Calculated properties

* TiSi2, (001) film, about 9 Å thick, with Ta for the outermost Ti: PBE E_vac − E_F 4.2 eV
* NbGe2 [I4/mmm], (001) surface, 12.7 Å film: r2SCAN E_vac − E_F 4.2 eV
* Fe2PtPd [Pmmm], (110) surface, 6.5 Å film: PBEsol E_vac − E_F 5.0 eV
* HfNbCN(11-20) surface [R3m, no. 160], 9.6 Å film: r2SCAN E_vac − E_F 3.3 eV
* awaruite (Ni3Fe), (111)-oriented surface, 6.1 Å film: BLYP E_vac − E_F 4.5 eV
* Ca2Y2CAs2(11-20) surface [P-6m2, no. 187], 10.4 Å film: LDA E_vac − E_F 3.4 eV
* HfSn3Te2S6, sheet: r2SCAN (remark: doubtful) E_vac − E_F 5.5 eV
* PdNiSi4 [R-3m], (11-20) surface, 5.9 Å film: PBEsol E_vac − E_F 5.0 eV
* InAs, (110) film, about 13 Å thick, with N for the outermost As: PBE E_vac − E_F 4.6 eV
* ScVSi4, (110) film, about 8 Å thick (on the ordered crystal's own axes): PBE E_vac − E_F 3.8 eV
* TiMoNH(11-20) surface [R3m, no. 160], 8.9 Å film: LDA E_vac − E_F 3.8 eV
* W, (110) film, about 13 Å thick: PBE E_vac − E_F 4.8 eV
* AlNbO4 [Cmmm], (100) surface, 9.5 Å film: LDA E_vac − E_F 6.9 eV
* TiGa3, (100) film, about 8 Å thick, with Si for the outermost Ga: PBE E_vac − E_F 4.4 eV
* Fe2Ni(0001) surface [P-3m1, no. 164], 9.8 Å film: PBE E_vac − E_F 4.0 eV
* orthorhombic TiNiSi [Pnma], (001) surface, 13.9 Å film: LDA E_vac − E_F 4.0 eV
* TiCu [P-6m2], (11-20) surface, 5.3 Å film: PBEsol E_vac − E_F 3.3 eV
* FeB-type TiSi(010) surface, 7.3 Å film: PBE E_vac − E_F 3.9 eV
* CuNiTe2, (10-10) film, about 7 Å thick, with S for the outermost Te: PW91 E_vac − E_F 5.3 eV
* NiAs-type PtSb(10-10) surface [P63/mmc, no. 194], 7.3 Å film: PBE E_vac − E_F 4.6 eV
* BaSi(001) surface [Cmcm, no. 63], 10.2 Å film: PBEsol E_vac − E_F 2.6 eV
* AlCu(11-20) surface [R-3m, no. 166], 9.6 Å film: PBEsol E_vac − E_F 4.4 eV
* PtNiGeSi(010) surface [Pmc21, no. 26], 11.9 Å film: PBEsol E_vac − E_F 4.8 eV
* Ti3CN2 [Immm], (010) surface, 6.3 Å film: optB88-vdW E_vac − E_F 3.5 eV
* NaLi6Sc [R-3m], (10-10) surface, 7.2 Å film: RPBE E_vac − E_F 2.1 eV
* CrFe2, (10-10) film, about 10 Å thick ({211} on the underlying cubic axes), with Ru for the outermost Fe: WC (remark: doubtful) E_vac − E_F 4.8 eV
* gamma-MoC(11-20) surface, 8.8 Å film: PBE E_vac − E_F 4.3 eV; vs observed: MoC (phase not stated): work function 3.8 eV
* AgTe2Se(100) surface [I4/mmm, no. 139], 8.8 Å film: PBE E_vac − E_F 4.6 eV
* hcp Ru [P63/mmc], (10-10) surface, 11.8 Å film: PW91 E_vac − E_F 4.9 eV; vs observed: work function 4.6 eV (single crystal, (10-10) face, recommended from several methods)
* Zr3NbC4(11-20) surface [R-3m, no. 166], 8.2 Å film: LDA E_vac − E_F 3.4 eV
* HfTe2 [P63mc, no. 186], sheet, 3 layers: PBE+D3(BJ) E_vac − E_F 4.7 eV
* TiMoN2(10-10) surface [P-3m1, no. 164], 7.3 Å film: LDA E_vac − E_F 4.5 eV